We ran MS1 on TiTa2Mn [P4/mmm] and found that its average DOS within approximately ±0.2 eV of the Fermi level is 0.880 states/eV per atom and its average vF is 4.236 10⁵ m/s.
We ran DFT-PBEsol on BaMgIn3 [I-4m2] and found that its average DOS within approximately ±0.2 eV of the Fermi level is 0.326 states/eV per atom.
We ran SCAN on MgInP [P3m1] and found that its average DOS within approximately ±0.2 eV of the Fermi level is 0.132 states/eV per atom.
When Ti2AlN [P63/mmc] is calculated with DFT-HSE06, the average DOS within approximately ±0.2 eV of the Fermi level is 0.354 states/eV per atom.